DFT results

## LiCO2 (space group P21/c, No. 14)
DFT (r2SCAN) results
mean Li-site bond distance (CN = 6): 2.175 Å